the MgZn3S4(001) surface (I-42m) (terminated by half a layer of Zn, with 2 S beneath, from the bulk band edges) was studied in HSE06, where its E_vac − E_VBM equals 6.51 eV.

the Li2CuW2O8(101) surface (P-1) (Li-terminated, with O and O beneath) was studied in r2SCAN, where its mean in-plane tensile surface stress equals 0.3 N/m.

the TaVO5(10-1) surface (P2_1/c) (O-terminated, with O, O, V, V, O and TaO3 beneath) was studied in r2SCAN, where its theoretical E_g,surf equals 1.12 eV.

The F interstitial (F_i) in low quartz (silica) was studied in r2SCAN (remark: F_i can rearrange into a lower defect), where its acceptor ionization energy (0/−) equals 1.30 eV.

Within r2SCAN, a neutral missing Ni atom (v_Ni) in CaF2-type nickel disilicide (nickel-rich environment) is found to have a ΔE_f without atomic relaxation of 2.98 eV and a change in total magnetic moment of 0.0 μ_B.

Within r2SCAN+rVV10 with HSE06 band edges, a Mg interstitial (Mg_i) in BaMg2P2 (P-3m1) (under the most favorable growth conditions for the defect) (remark: further charges may be stable) is found to have a formation energy at the VBM for charge state +2 of -1.73 eV, a formation energy at the VBM for charge state +1 of -0.05 eV and a formation energy at the VBM for charge state 0 of 1.71 eV.

Within r2SCAN, the lithium triniobate(10-1) surface (P2_1/c) (terminated by 4 O, with Nb beneath) is found to have a theoretical E_g,surf of 2.67 eV.

A substitutional In impurity at the Cd site (In_Cd) in BeCdGe2P4 (I-4) (under the most favorable growth conditions for the defect) was studied in r2SCAN with HSE06 band edges (remark: further charges may be stable), where its formation energy at the VBM for charge state +1 equals -0.82 eV.

Zn on Cu's site in CuC2N3 (Cmcm) was studied in r2SCAN+rVV10 with HSE06 band edges, where its donor level (+/0) above E_v equals 2.44 eV, its donor ionization energy (+/0) equals 0.96 eV, its acceptor ionization energy (0/−) equals 2.80 eV and its acceptor level (0/−) below E_c equals 0.60 eV.

the ZrTi2N(110) surface (Cmmm) (terminated by half a layer of Zr, with Ti beneath) was studied in r2SCAN, where its work function φ equals 3.59 eV.

Antisite Sr on the In sublattice (Sr_In) in Sr2In2O5 (C2/m) (under the most favorable growth conditions for the defect) was studied in r2SCAN with HSE06 band edges (remark: further charges may be stable), where its formation energy at the VBM for charge state 0 equals 0.99 eV and its formation energy at the VBM for charge state -1 equals 2.28 eV.

Within r2SCAN with HSE06 band edges, N on O's site in BiMg2O2(PO4) (Pnma) (site 4c at 0.26 0.25 0.31) is found to have a donor level (+/0) above E_v of 1.03 eV, a donor ionization energy (+/0) of 4.05 eV, an acceptor ionization energy (0/−) of 2.31 eV and an acceptor level (0/−) below E_c of 2.77 eV.